Computed values

## the gas-phase ion-pair formation e⁻ + Co(tmeda) → Co⁻ + tmeda⁺ + e⁻, tmeda: tetramethylethylenediamine
ωB97M-V//ωB97X-D3(BJ) results
remark: not checked against measurements; far from the other functionals; a ground state's spin is unsure
thermodynamic energy threshold E_thr at 0 K: 7.27 eV

## the gas-phase dissociative ionization e⁻ + GeHMe2Cl → GeHMeCl + CH3⁺ + 2 e⁻
CCSD(T)//ωB97X-D3(BJ) results
remark: not checked against measurements
thermodynamic energy threshold E_thr at 0 K: 13.26 eV

## gas-phase dissociative electron attachment e⁻ + InH2(NEt2) → InH(NEt2) + H⁻
B2GP-PLYP-D3(BJ)//ωB97X-D3(BJ) results
remark: not checked against measurements
thermodynamic energy threshold E_thr at 0 K: 2.42 eV

## the gas-phase dissociative ionization e⁻ + Cu(acac)(NCMe) → Cu(acac) + MeCN⁺ + 2 e⁻, NCMe: acetonitrile, acac: acetylacetonato
r²SCAN-D4//ωB97X-D3(BJ) results
remark: not checked against measurements
thermodynamic energy threshold E_thr at 0 K: 13.15 eV

## the gas-phase dissociative ionization e⁻ + Ta(CF3)Cl4 → TaCl4 + CF3⁺ + 2 e⁻
PBE0-D3(BJ)//ωB97X-D3(BJ) results
remark: not checked against measurements
thermodynamic energy threshold E_thr at 0 K: 11.09 eV

## gas-phase ion-pair formation e⁻ + guan → (CH3)2CHNC(N(CH3)2)NC(CH3)2⁺ + H⁻ + e⁻, parent molecule: the neutral radical of the N,N'-diisopropyl-2-dimethylamidoguanidinato ligand
PBE0-D3(BJ)//ωB97X-D3(BJ) results
remark: not checked against measurements
thermodynamic energy threshold E_thr at 0 K: 7.56 eV

## gas-phase ion-pair formation e⁻ + SiF4(thf) → SiF3(thf)⁺ + F⁻ + e⁻, thf: tetrahydrofuran
PBE0-D3(BJ)//ωB97X-D3(BJ) results
remark: not checked against measurements
thermodynamic energy threshold E_thr at 0 K: 8.45 eV

## gas-phase electron-impact dissociative ionization e + HOCO → CO⁺ + OH + 2e, parent molecule: hydroxyformyl radical
r²SCAN-D4//ωB97X-D3(BJ) results
remark: not checked against measurements
thermodynamic energy threshold E_thr at 0 K: 15.25 eV

## gas-phase dissociative electron attachment e⁻ + APTES → CH3CH2OSi(OCH2CH3)CH2CH2CH2NH2⁻ + OEt, parent molecule: (3-aminopropyl)triethoxysilane
B2GP-PLYP-D3(BJ)//ωB97X-D3(BJ) results
remark: not checked against measurements; a structure keeps a stray imaginary mode
thermodynamic energy threshold E_thr at 0 K: 3.98 eV

## dissociative ionization of gaseous GeH(GeH₃) by electron impact to give GeH + GeH₃⁺ + 2 e⁻
PBE0-D3(BJ)//ωB97X-D3(BJ) results
remark: not checked against measurements
thermodynamic energy threshold E_thr at 0 K: 10.35 eV

## dissociative attachment process e + ReOF₄ → F + ReOF₃⁻ in the gas phase
r²SCAN-D4//ωB97X-D3(BJ) results
remark: not checked against measurements
thermodynamic energy threshold E_thr at 0 K: 2.20 eV

## the gas-phase ion-pair formation e⁻ + NiCl2(NHMe2) → NiCl2⁻ + HNMe2⁺ + e⁻
B2GP-PLYP-D3(BJ)//ωB97X-D3(BJ) results
remark: not checked against measurements
thermodynamic energy threshold E_thr at 0 K: 6.25 eV

## gas-phase electron-impact dissociative ionization e + Co(CO)₂(NO) → Co(CO)(NO)⁺ + CO + 2e
CCSD(T)//ωB97X-D3(BJ) results
remark: not checked against measurements; some of this molecule's thresholds have a large triples correction
thermodynamic energy threshold E_thr at 0 K: 9.08 eV

## the gas-phase dissociative ionization e⁻ + YI2(OH) → YI2 + OH⁺ + 2 e⁻
ωB97M-V//ωB97X-D3(BJ) results
remark: not checked against measurements
thermodynamic energy threshold E_thr at 0 K: 18.65 eV

## gas-phase dissociative electron attachment e⁻ + SnH(OMe) → Sn(OMe) + H⁻
CCSD(T)//ωB97X-D3(BJ) results
remark: not checked against measurements
thermodynamic energy threshold E_thr at 0 K: 1.96 eV

## gas-phase dissociative ionization e⁻ + CuCp(C2Me2) → CuCp⁺ + MeC≡CMe + 2 e⁻, C2Me2: 2-butyne
r²SCAN-D4//ωB97X-D3(BJ) results
remark: not checked against measurements
thermodynamic energy threshold E_thr at 0 K: 9.48 eV